DFT results

When La2CrO6 in C2/c is calculated with r2SCAN+rVV10, the shear modulus of elasticity is 39 GPa and the elastic modulus is 106 GPa. When cubic NiSi2(110) on top of tetragonal BaTiO3(100) is calculated with r2SCAN+rVV10 with HSE06 band edges (remark: this method failed a lab check: a barrier's change between two metals on one substrate), the n-type Schottky barrier height is 0.199 eV and the p-type Schottky barrier height is 3.09 eV. We ran r2SCAN+rVV10 with HSE06 band edges on orthorhombic GeF2(100) deposited on orthorhombic ZnSiN2(010) and found that its Ev(GeF2) - Ev(ZnSiN2) is 0.179 eV and its Ec(GeF2) - Ec(ZnSiN2) is 0.442 eV. We ran r2SCAN with hybrid band edges on the amorphous Ta0.5Tm0.5O1.71N0.19/4H-SiC interface (remark: a learned potential made the glass; this method failed a lab check: barrier for electrons; 4f levels left out) and found that its electron barrier height is 0.0360 eV. When cubic Na(110) grown on tetragonal NbIr(101) is calculated with r2SCAN+rVV10, the ideal work of separation (W_sep) is 1.42 J/m^2, the minimum distance across the interface d_min is 3.01 Å and the ΔΦ (Na relative to NbIr) is -1.30 eV. We ran r2SCAN+rVV10 with HSE06 band edges on orthorhombic Gd3GaO6(110) deposited on cubic Y2O3(110) (remark: 4f levels left out) and found that its Ev(Gd3GaO6) - Ev(Y2O3) is 0.397 eV and its Ec(Gd3GaO6) - Ec(Y2O3) is 0.0451 eV. When P63/mmc K3P(10-10) on Pnma GdScO3(110), fit 2 is calculated with r2SCAN+rVV10 with HSE06 band edges (remark: 4f levels left out), the Ev(K3P) - Ev(GdScO3) is 2.03 eV and the Ec(K3P) - Ec(GdScO3) is -3.38 eV. When AlMg3 in Pm-3m, No. 221 is calculated with r²SCAN, the first-step mass gain due to Al uptake is 27.0 %. We ran r2SCAN+rVV10 on R-3m Ba2PCl(10-14) on Pm-3m BaSnO3(100) and found that its ideal work of separation (W_sep) is 1.82 J/m^2, its minimum distance across the interface d_min is 2.53 Å and its interface dipole (ID) is -0.653 eV. When hexagonal NbGe2(10-11) grown on hexagonal TaGe2(10-11) is calculated with r2SCAN+rVV10, the ideal work of separation (W_sep) is 3.65 J/m^2, the minimum distance across the interface d_min is 2.64 Å and the ΔΦ (NbGe2 relative to TaGe2) is 0.269 eV. We ran r2SCAN+rVV10 on P6/mmm YCu5(10-10) on C2/c Ta2O5(100) (remark: this method failed a lab check: work of separation) and found that its ideal work of separation (W_sep) is 1.74 J/m^2. We ran r2SCAN+rVV10 with HSE06 band edges on tetragonal BaTiO3(100) deposited on tetragonal Pb2ZrTiO6(110) [perovskite (100)] and found that its Ev(BaTiO3) - Ev(Pb2ZrTiO6) is -0.565 eV. We ran r2SCAN+rVV10 on 1L-GaTe supported on PdTe2 and found that its unrelaxed W_sep is 0.325 J/m^2, its interlayer distance is 3.19 Å, its work function Φ of the contact is 4.80 eV and its sheet-induced vacuum level shift is -0.223 eV. We ran r2SCAN+rVV10 on cubic RuAl(110) grown on trigonal AlAsO4(01-12) and found that its minimum distance across the interface d_min is 1.92 Å and its interface dipole (ID) is -1.22 eV. We ran r2SCAN+rVV10 on tetragonal LaCuOSe(101) grown on monoclinic Y2SiO5(11-1) and found that its ideal work of separation (W_sep) is 1.31 J/m^2, its minimum distance across the interface d_min is 2.13 Å and its interface dipole (ID) is -0.218 eV. We ran r2SCAN+rVV10 on cubic LuMg(100) grown on monoclinic PaCl5(110) (remark: this method failed a lab check: work of separation) and found that its ideal work of separation (W_sep) is 1.64 J/m^2. We ran r2SCAN+rVV10 on cubic Al(100) grown on orthorhombic BaCu4S3(010), coincidence cell 2 and found that its minimum distance across the interface d_min is 3.42 Å and its interface dipole (ID) is 1.55 eV. When cubic V(110) grown on monoclinic As2Te3(001) is calculated with r2SCAN+rVV10, the minimum distance across the interface d_min is 2.49 Å and the interface dipole (ID) is 1.05 eV. We ran r2SCAN+rVV10 on monoclinic Cu2SnS3(010) grown on cubic GaP(110) and found that its ideal work of separation (W_sep) is 1.73 J/m^2, its minimum distance across the interface d_min is 2.23 Å and its interface dipole (ID) is 0.383 eV. When tetragonal MoO2(100) grown on tetragonal BaTe2(112) is calculated with r2SCAN+rVV10, the minimum distance across the interface d_min is 2.56 Å and the interface dipole (ID) is 2.12 eV. We ran r2SCAN+rVV10 on cubic LaTe(100) grown on hexagonal MoSe2(0001) and found that its minimum distance across the interface d_min is 3.05 Å and its interface dipole (ID) is -1.51 eV. We ran r2SCAN+rVV10 with HSE06 band edges on P42/mnm SnO2(100) on F-43m GaAs(110) and found that its Ev(SnO2) - Ev(GaAs) is -3.18 eV and its Ec(SnO2) - Ec(GaAs) is -1.64 eV. When the In0.6875Ga0.3125P–In0.6875Al0.3125P heterointerface on a (001) In0.6875Ga0.3125P substrate is calculated with HSE06 + spin-orbit coupling, the Ec(In0.6875Al0.3125P) - Ec(In0.6875Ga0.3125P) is 0.337 eV, the Ev(In0.6875Ga0.3125P) - Ev(In0.6875Al0.3125P) is 0.135 eV, the calculated energy gap of In0.6875Ga0.3125P is 1.63 eV and the calculated energy gap of In0.6875Al0.3125P is 2.10 eV. When P4/nmm ZrSiSe(001) on Fm-3m Cu(100), fit 2 is calculated with r2SCAN+rVV10, the ideal work of separation (W_sep) is 1.25 J/m^2, the minimum distance across the interface d_min is 2.38 Å and the ΔΦ (ZrSiSe relative to Cu) is 0.279 eV. When MoS2 on SnSe2 is calculated with r2SCAN+rVV10 with HSE06 band edges (remark: this method failed a lab check: barrier for holes), the Ev(SnSe2) - Ev(MoS2) is -0.272 eV. We ran r2SCAN+rVV10 with HSE06 band edges on cubic Mg3NF3(100) deposited on cubic Ge(100), coincidence cell 4 and found that its Ev(Mg3NF3) - Ev(Ge) is -3.30 eV and its Ec(Mg3NF3) - Ec(Ge) is 1.51 eV. We ran r²SCAN on LaSi4Sr2 in Immm, No. 71 and found that its formation energy per atom is -0.59 eV atom⁻¹. We ran r2SCAN+rVV10 on cubic Cu(111) grown on hexagonal Ru(10-10) and found that its ideal work of separation (W_sep) is 3.97 J/m^2, its minimum distance across the interface d_min is 2.40 Å and its ΔΦ (Cu relative to Ru) is -0.0610 eV. We ran r2SCAN+rVV10 on orthorhombic WTe2(001) grown on cubic ZnRh2O4(111) and found that its minimum distance across the interface d_min is 2.58 Å and its interface dipole (ID) is 0.289 eV. We ran r2SCAN+rVV10 on cubic Al(111) grown on rhombohedral Ba3V2O8(0001) (remark: this method failed a lab check: work of separation) and found that its ideal work of separation (W_sep) is 0.435 J/m^2. When monolayer Mo0.25W0.75Se2 stacked on monolayer HfS2 is calculated with r2SCAN+rVV10 with HSE06 band edges, the Ec(Mo0.25W0.75Se2) - Ec(HfS2) is 1.23 eV. We ran r2SCAN+rVV10 on cubic VH2(111) grown on tetragonal WSi2(110) and found that its ideal work of separation (W_sep) is 2.70 J/m^2, its minimum distance across the interface d_min is 1.90 Å and its ΔΦ (VH2 relative to WSi2) is 0.236 eV.